{"formula": "Ga_In at the Au(001)/InP(001) interface", "case": "impurity sheet density 1.43×10¹⁴ cm⁻²", "xc": "r²SCAN", "remark": "an idealized interface; this method failed its lab check on Si and Ge", "E_rel (In site, InP interior, main interface site = 0) [eV]": 0.01, "energy at the In site in the seventh atomic layer of InP relative to the main interface site [eV]": 0.01, "energy on the In site in the third InP atomic layer relative to the main interface site [eV]": 0.00, "total energy with the impurity replacing In in the first atomic layer of InP minus that with it at the main interface site [eV]": 0.32}
{"formula": "substitutional Ge at the SiO₂/Si(001) interface, Si site, dimer model", "case": "impurity sheet density 1.69×10¹⁴ cm⁻²", "xc": "r²SCAN", "remark": "energies inside the oxide are probably several eV too high; an idealized interface; this method failed its lab check", "substitutional impurity energy in the bulk of the silicon, referenced to the principal interfacial site [eV]": 0.07, "substitutional dopant energy in the sixth silicon atomic layer from the interface, referenced to the primary interface site [eV]": 0.06, "substitutional impurity energy in the third atomic plane of silicon, referenced to the principal interface site [eV]": 0.05, "E(Si site, 2nd atomic layer of Si) − E(main interface site) [eV]": 0.00, "total energy with the impurity replacing Si in the first atomic layer of Si minus that with it at the main interface site [eV]": 0.78, "E_rel (Si site, SiO₂ interior, main interface site = 0) [eV]": 3.85}
{"formula": "substitutional Al on the Si site at the WSi₂(110)/Si(001) interface", "case": "impurity sheet density 1.12×10¹⁴ cm⁻²", "xc": "HSE", "remark": "an idealized interface; the same calculation in r2SCAN failed its lab check", "substitutional impurity energy in the bulk of the silicon, referenced to the principal interfacial site [eV]": 1.60, "substitutional impurity energy in the third atomic plane of silicon, referenced to the principal interface site [eV]": 0.93, "site energy when replacing silicon in the second atomic layer of WSi₂, with the main interface site taken as zero [eV]": 0.00, "E_rel (Si site, WSi₂ interior, main interface site = 0) [eV]": 0.46}
{"formula": "La in place of Ni at the interface of NiSi0.5Ge0.5(010) on Si0.5Ge0.5(001)", "case": "1.62×10¹⁴ per cm²", "xc": "HSE", "remark": "another sort of site lies lower; a nearly equal site gives another shift; an idealized interface; the same calculation in r2SCAN failed its lab check", "site energy when replacing germanium in the second atomic layer of NiSi₀.₅Ge₀.₅, with the main interface site taken as zero [eV]": -1.11, "site energy when replacing nickel in the second atomic layer of NiSi₀.₅Ge₀.₅, with the main interface site taken as zero [eV]": 0.00, "E_rel (Ni site, NiSi₀.₅Ge₀.₅ interior, main interface site = 0) [eV]": 2.24}
{"formula": "Se in place of Si at the interface of C54-TiSi2(010) on Si(001)", "case": "1.35×10¹⁴ per cm²", "xc": "HSE", "remark": "the contact is strongly strained; an idealized interface; the same calculation in r2SCAN failed its lab check", "substitutional impurity energy in the bulk of the silicon, referenced to the principal interfacial site [eV]": 2.38, "substitutional impurity energy in the third atomic plane of silicon, referenced to the principal interface site [eV]": 0.26, "total energy with the impurity replacing Si in the first atomic layer of Si minus that with it at the main interface site [eV]": 0.02, "energy change on moving the impurity from the main interface site to a substitutional Si site in the second atomic plane of C54-TiSi₂ [eV]": 0.00, "substitutional impurity energy on the Si site in bulk C54-TiSi₂, relative to the main interface site [eV]": 0.71}
{"formula": "interstitial H at the interface of Al(001) with As-terminated GaAs(001)", "case": "impurity sheet density 1.56×10¹⁴ cm⁻²", "xc": "r²SCAN", "remark": "an idealized interface; this method failed its lab check on Si and Ge", "interstitial site energy in the bulk-like region of GaAs, referenced to the main interfacial site [eV]": 1.80, "energy of an interstitial at the interface relative to the main interface site [eV]": 0.00, "ΔE (interstitial in Al bulk minus main interface site) [eV]": 0.68}
{"formula": "Be in place of Ge or Si at the interface of Si0.5Ge0.5 on Si(001)", "case": "1.69×10¹⁴ per cm²", "xc": "HSE", "remark": "the alloy is an ordered stand-in", "substitutional impurity energy in the bulk of the silicon, referenced to the principal interfacial site [eV]": 0.57, "site energy when replacing germanium in the second atomic layer of Si₀.₅Ge₀.₅, with the main interface site taken as zero [eV]": 0.11, "site energy when replacing silicon in the second atomic layer of Si₀.₅Ge₀.₅, with the main interface site taken as zero [eV]": 0.00, "E_rel (Si site, Si₀.₅Ge₀.₅ interior, main interface site = 0) [eV]": -0.12}
{"formula": "Sb substituting for N at the AlN/GaN(0001) heterointerface", "case": "impurity sheet density 2.85×10¹⁴ cm⁻²", "xc": "r²SCAN", "E_rel (N site, GaN interior, main interface site = 0) [eV]": 0.00, "substitutional impurity energy on the nitrogen site in the sixth atomic plane of GaN, referenced to the principal interface site [eV]": 0.00, "energy of the N-site substitutional defect in the fourth atomic layer on the GaN side, relative to the primary interface site [eV]": 0.00, "site energy when replacing nitrogen in the second atomic layer of GaN, with the main interface site taken as zero [eV]": 0.00, "E_rel (N site, AlN interior, main interface site = 0) [eV]": 2.08}
{"formula": "fluorine on an interstitial interface site of a PtSi(110) film on Si₀.₅Ge₀.₅(111)", "case": "impurity sheet density 1.25×10¹⁴ cm⁻²", "xc": "r²SCAN", "remark": "another sort of site lies lower; a lone dopant may differ; an idealized interface; this method failed its lab check", "interstitial site energy in the bulk-like region of Si₀.₅Ge₀.₅, referenced to the main interfacial site [eV]": 1.38, "energy of an interstitial at the interface relative to the main interface site [eV]": 0.00, "energy on the Si site in the third PtSi atomic layer relative to the main interface site [eV]": 0.04, "E_rel (Pt site, PtSi interior, main interface site = 0) [eV]": 1.44, "interstitial site energy in the bulk-like region of PtSi, referenced to the main interfacial site [eV]": 2.45}
{"formula": "substitutional Sn on the Si site at the TiSi(101)/Si(001) interface", "case": "impurity sheet density 1.69×10¹⁴ cm⁻²", "xc": "r²SCAN", "remark": "an idealized interface; this method failed its lab check", "E_rel (Si site, TiSi interior, main interface site = 0) [eV]": 1.46}
{"formula": "C substituting for Ge or Si at the interface of Ge grown on Si₀.₂₅Ge₀.₇₅(001)", "case": "impurity sheet density 1.59×10¹⁴ cm⁻²", "xc": "HSE", "remark": "the alloy is an ordered stand-in", "E_rel (Ge site, Si₀.₂₅Ge₀.₇₅ interior, main interface site = 0) [eV]": 0.02, "site energy when replacing silicon in the second atomic layer of Si₀.₂₅Ge₀.₇₅, with the main interface site taken as zero [eV]": 0.01, "total energy with the impurity replacing Ge in the first atomic layer of Si₀.₂₅Ge₀.₇₅ minus that with it at the main interface site [eV]": 0.00, "substitutional impurity energy in the bulk of the germanium, referenced to the principal interfacial site [eV]": 0.13}
{"formula": "C_Ge or C_Si substitutional defect at the NiSi₀.₅Ge₀.₅(101̄)/Si₀.₅Ge₀.₅(111) interface", "case": "impurity sheet density 1.88×10¹⁴ cm⁻²", "xc": "r²SCAN", "remark": "another sort of site lies lower; a nearly equal site gives another shift; an idealized interface; this method failed its lab check", "E_rel (Si site, Si₀.₅Ge₀.₅ interior, main interface site = 0) [eV]": 0.51, "E_rel (Ge site, Si₀.₅Ge₀.₅ interior, main interface site = 0) [eV]": 0.50, "substitutional impurity energy on the silicon site in the sixth atomic plane of Si₀.₅Ge₀.₅, referenced to the principal interface site [eV]": 0.45, "energy on the Si site in the third Si₀.₅Ge₀.₅ atomic layer relative to the main interface site [eV]": 0.26, "total energy with the impurity replacing Ge in the first atomic layer of Si₀.₅Ge₀.₅ minus that with it at the main interface site [eV]": 0.03, "energy of an interstitial at the interface relative to the main interface site [eV]": -0.38}
{"formula": "substitutional C on the Si site at the NiSi(101)/Si(111) interface", "case": "impurity sheet density 1.95×10¹⁴ cm⁻²", "xc": "r²SCAN", "remark": "another sort of site lies lower; a lone dopant may differ; an idealized interface; this method failed its lab check", "site energy when replacing nickel in the second atomic layer of NiSi, with the main interface site taken as zero [eV]": -0.24, "E_rel (Si site, NiSi interior, main interface site = 0) [eV]": 2.36, "E_rel (Ni site, NiSi interior, main interface site = 0) [eV]": 1.13}
{"formula": "PtSi(001)/Si(001) interface with Sc substituted for Pt", "case": "impurity sheet density 0.84×10¹⁴ cm⁻²", "xc": "HSE", "remark": "another sort of site lies lower; an idealized interface; the same calculation in r2SCAN failed its lab check", "energy of the Pt-site substitutional defect in the fourth atomic layer on the PtSi side, relative to the primary interface site [eV]": 0.00, "E_rel (Pt site, PtSi interior, main interface site = 0) [eV]": 1.69}
{"formula": "TiN(111)//GaN(101̄0) interface, C on N site", "case": "impurity sheet density 3.03×10¹⁴ cm⁻²", "xc": "r²SCAN", "remark": "the contact is strongly strained; a lone dopant may differ; an idealized interface; this method failed its lab check on Si and Ge", "energy on the N site in the third TiN atomic layer relative to the main interface site [eV]": 0.00, "E_rel (N site, TiN interior, main interface site = 0) [eV]": -0.66}
{"formula": "substitutional P at the SiO₂/Si(111) interface, Si site, abrupt interface model", "case": "impurity sheet density 1.95×10¹⁴ cm⁻²", "xc": "r²SCAN", "remark": "energies inside the oxide are probably several eV too high; an idealized interface; this method failed its lab check", "substitutional impurity energy in the bulk of the silicon, referenced to the principal interfacial site [eV]": 0.28, "substitutional dopant energy in the sixth silicon atomic layer from the interface, referenced to the primary interface site [eV]": 0.28, "substitutional impurity energy in the third atomic plane of silicon, referenced to the principal interface site [eV]": 0.26, "E(Si site, 2nd atomic layer of Si) − E(main interface site) [eV]": 0.00, "total energy with the impurity replacing Si in the first atomic layer of Si minus that with it at the main interface site [eV]": 1.35, "E_rel (Si site, SiO₂ interior, main interface site = 0) [eV]": 5.04}
{"formula": "TiSi(010)/Si(110) interface with interstitial H", "case": "impurity sheet density 1.59×10¹⁴ cm⁻²", "xc": "HSE", "remark": "the contact is strongly strained; an idealized interface; the same calculation in r2SCAN failed its lab check", "ΔE (interstitial in Si bulk minus main interface site) [eV]": 1.98, "energy of an interstitial at the interface relative to the main interface site [eV]": 0.00, "interstitial site energy in the bulk-like region of TiSi, referenced to the main interfacial site [eV]": 0.53}
{"formula": "Ti₅Si₃(101̄1)/Si(001) interface with interstitial H", "case": "impurity sheet density 1.69×10¹⁴ cm⁻²", "xc": "r²SCAN", "remark": "the contact is strongly strained; an idealized interface; this method failed its lab check", "ΔE (interstitial in Si bulk minus main interface site) [eV]": 2.37, "energy of an interstitial at the interface relative to the main interface site [eV]": 0.00, "interstitial site energy in the bulk-like region of Ti₅Si₃, referenced to the main interfacial site [eV]": 0.04}
{"formula": "Pd_Co at the B-type CoSi₂(111)/Si(111) interface", "case": "impurity sheet density 1.95×10¹⁴ cm⁻²", "xc": "HSE", "remark": "the contact is strongly strained; an idealized interface; the same calculation in r2SCAN failed its lab check", "site energy when replacing cobalt in the second atomic layer of CoSi₂, with the main interface site taken as zero [eV]": 0.00, "E_rel (Co site, CoSi₂ interior, main interface site = 0) [eV]": -0.62}
{"formula": "P in place of Si at the interface of TiN(111) on Si(111)", "case": "1.95×10¹⁴ per cm²", "xc": "r²SCAN", "remark": "an idealized interface; this method failed its lab check", "substitutional impurity energy in the bulk of the silicon, referenced to the principal interfacial site [eV]": 0.94, "substitutional dopant energy in the sixth silicon atomic layer from the interface, referenced to the primary interface site [eV]": 0.71, "substitutional impurity energy in the third atomic plane of silicon, referenced to the principal interface site [eV]": 0.15, "E(Si site, 2nd atomic layer of Si) − E(main interface site) [eV]": 0.24, "total energy with the impurity replacing Si in the first atomic layer of Si minus that with it at the main interface site [eV]": 0.00}
{"formula": "substitutional B at the SiO₂/Si(001) interface, Si site, dimer model", "case": "impurity sheet density 1.69×10¹⁴ cm⁻²", "xc": "HSE", "remark": "energies inside the insulator are largely the cost of charging the slab; an idealized interface; this method failed its lab check", "substitutional impurity energy in the bulk of the silicon, referenced to the principal interfacial site [eV]": 0.18, "E(Si site, 2nd atomic layer of Si) − E(main interface site) [eV]": 0.00}
{"formula": "Sb in place of Si at the interface of NiSi(100) on Si(111)", "case": "1.3×10¹⁴ per cm²", "xc": "r²SCAN", "remark": "the contact is strongly strained; an idealized interface; this method failed its lab check", "substitutional impurity energy in the bulk of the silicon, referenced to the principal interfacial site [eV]": 0.58, "substitutional dopant energy in the sixth silicon atomic layer from the interface, referenced to the primary interface site [eV]": 0.41, "substitutional impurity energy in the third atomic plane of silicon, referenced to the principal interface site [eV]": 0.15, "E(Si site, 2nd atomic layer of Si) − E(main interface site) [eV]": 0.15, "total energy with the impurity replacing Si in the first atomic layer of Si minus that with it at the main interface site [eV]": 0.00, "E_rel (Si site, NiSi interior, main interface site = 0) [eV]": 0.86}
{"formula": "N in place of Ge or Si at the interface of Si0.75Ge0.25 on Si(110)", "case": "1.19×10¹⁴ per cm²", "xc": "r²SCAN", "remark": "another sort of site lies lower; the alloy is an ordered stand-in", "substitutional impurity energy in the bulk of the silicon, referenced to the principal interfacial site [eV]": 0.17, "ΔE (interstitial in Si bulk minus main interface site) [eV]": -0.11, "ΔE vs. main interface site (Si site, atomic layer 5 of Si) [eV]": 0.37, "substitutional impurity energy in the third atomic plane of silicon, referenced to the principal interface site [eV]": 0.35, "total energy with the impurity replacing Si in the first atomic layer of Si minus that with it at the main interface site [eV]": 0.30, "total energy with the impurity replacing Ge in the first atomic layer of Si₀.₇₅Ge₀.₂₅ minus that with it at the main interface site [eV]": 0.00}
{"formula": "substitutional Ga on the Si site at the NiSi(101)/Si(111) interface", "case": "impurity sheet density 1.95×10¹⁴ cm⁻²", "xc": "r²SCAN", "remark": "an idealized interface; this method failed its lab check", "E_rel (Si site, NiSi interior, main interface site = 0) [eV]": 0.40}
{"formula": "Cu_i at the Ge/Si(111) heterointerface", "case": "impurity sheet density 1.95×10¹⁴ cm⁻²", "xc": "HSE", "remark": "another sort of site lies lower", "ΔE (interstitial in Si bulk minus main interface site) [eV]": -0.01, "energy of an interstitial at the interface relative to the main interface site [eV]": 0.00, "E(Ge site, 2nd atomic layer of Ge) − E(main interface site) [eV]": -0.23, "ΔE (interstitial in Ge bulk minus main interface site) [eV]": 0.44}
{"formula": "B_Si at the Ti(0001)/4H-SiC(0001) interface", "case": "impurity sheet density 3.05×10¹⁴ cm⁻²", "xc": "HSE", "remark": "a lone dopant may differ; an idealized interface; the same calculation in r2SCAN failed its lab check on Si and Ge", "ΔE(X_Si, 4H-SiC bulk) vs. main interface site [eV]": 2.33, "E(Si site, 3rd atomic layer of 4H-SiC) − E(main interface site) [eV]": 1.26, "ΔE for Si-site substitution in atomic layer 1 of 4H-SiC, referenced to the main interface site [eV]": 0.00}
{"formula": "substitutional P on the Ge site at the Y₃Ge₅(0001)/Ge(111) interface", "case": "impurity sheet density 1.2×10¹⁴ cm⁻²", "xc": "r²SCAN", "remark": "an idealized interface; this method failed its lab check", "substitutional impurity energy in the bulk of the germanium, referenced to the principal interfacial site [eV]": 0.58, "substitutional dopant energy in the sixth germanium atomic layer from the interface, referenced to the primary interface site [eV]": 0.52, "substitutional impurity energy in the third atomic plane of germanium, referenced to the principal interface site [eV]": 0.45, "E(Ge site, 2nd atomic layer of Ge) − E(main interface site) [eV]": 0.36, "total energy with the impurity replacing Ge in the first atomic layer of Ge minus that with it at the main interface site [eV]": 0.00, "E_rel (Ge site, Y₃Ge₅ interior, main interface site = 0) [eV]": -0.48}
{"formula": "Te in place of N at the interface of AlN on GaN(0001)", "case": "2.85×10¹⁴ per cm²", "xc": "HSE", "E_rel (N site, GaN interior, main interface site = 0) [eV]": 0.01, "energy of the N-site substitutional defect in the fourth atomic layer on the GaN side, relative to the primary interface site [eV]": 0.00, "site energy when replacing nitrogen in the second atomic layer of GaN, with the main interface site taken as zero [eV]": 0.08, "E_rel (N site, AlN interior, main interface site = 0) [eV]": 1.13}
{"formula": "F as an interstitial at the interface of Ge on Si(110)", "case": "1.59×10¹⁴ per cm²", "xc": "HSE", "ΔE (interstitial in Si bulk minus main interface site) [eV]": -0.04, "energy of an interstitial at the interface relative to the main interface site [eV]": 0.00, "ΔE (interstitial in Ge bulk minus main interface site) [eV]": 0.07}
{"formula": "interstitial hydrogen segregated at the CoSi₂(110)/Si(110) interface", "case": "impurity sheet density 1.59×10¹⁴ cm⁻²", "xc": "HSE", "remark": "the contact is strongly strained; an idealized interface; the same calculation in r2SCAN failed its lab check", "ΔE (interstitial in Si bulk minus main interface site) [eV]": 1.86, "energy of an interstitial at the interface relative to the main interface site [eV]": 0.00, "interstitial site energy in the bulk-like region of CoSi₂, referenced to the main interfacial site [eV]": 0.78}
{"formula": "tellurium substituted for arsenic or phosphorus at the interface between In₀.₅Al₀.₅As and the InP(001) substrate", "case": "impurity sheet density 1.43×10¹⁴ cm⁻²", "xc": "r²SCAN", "E_rel (P site, InP interior, main interface site = 0) [eV]": 0.00, "substitutional impurity energy on the phosphorus site in the sixth atomic plane of InP, referenced to the principal interface site [eV]": 0.00, "energy of the P-site substitutional defect in the fourth atomic layer on the InP side, relative to the primary interface site [eV]": 0.00, "site energy when replacing phosphorus in the second atomic layer of InP, with the main interface site taken as zero [eV]": 0.00, "total energy with the impurity replacing As in the first atomic layer of In₀.₅Al₀.₅As minus that with it at the main interface site [eV]": 0.05, "E_rel (As site, In₀.₅Al₀.₅As interior, main interface site = 0) [eV]": 0.11}
{"formula": "chlorine interstitial defect at the interface formed by GeO₂ on the (111) face of germanium", "case": "impurity sheet density 1.79×10¹⁴ cm⁻²", "xc": "r²SCAN", "remark": "another sort of site lies lower; a nearly equal site gives another shift; energies inside the insulator are largely the cost of charging the slab; an idealized interface; this method failed its lab check", "substitutional impurity energy in the bulk of the germanium, referenced to the principal interfacial site [eV]": 1.63, "ΔE (interstitial in Ge bulk minus main interface site) [eV]": 1.75, "energy of an interstitial at the interface relative to the main interface site [eV]": 0.00, "relative energy of the impurity substituting for O at the interface, referenced to the main interface site [eV]": -0.32, "interstitial site energy in the bulk-like region of GeO₂, referenced to the main interfacial site [eV]": 1.30, "E_rel (O site, GeO₂ interior, main interface site = 0) [eV]": 0.47}